Simulation summary

Mn5V4Ta (P4/mmm, No. 123) by DFT (r2SCAN) => shear modulus G 75.5 GPa, modulus of elasticity 183 GPa, Poisson ratio 0.21, calculated density 8.03 g/cm^3, bulk modulus B 105 GPa, universal anisotropy 0.35
Ga2Co3Y (Cmmm, No. 65) by DFT (r2SCAN) => shear modulus G 69.5 GPa, modulus of elasticity 174 GPa, Poisson ratio 0.25, calculated density 7.49 g/cm^3, bulk modulus B 116 GPa, universal anisotropy 0.10
SnPt7Si2 (I4/mmm, No. 139) by DFT (r2SCAN) => shear modulus G 67.6 GPa, modulus of elasticity 184 GPa, Poisson ratio 0.36, calculated density 16.2 g/cm^3, bulk modulus B 223 GPa, universal anisotropy 0.89
Cr2C (P-31m, No. 162) by DFT (r2SCAN) => shear modulus G 123 GPa, modulus of elasticity 293 GPa, Poisson ratio 0.19, calculated density 6.15 g/cm^3, bulk modulus B 157 GPa, universal anisotropy 0.08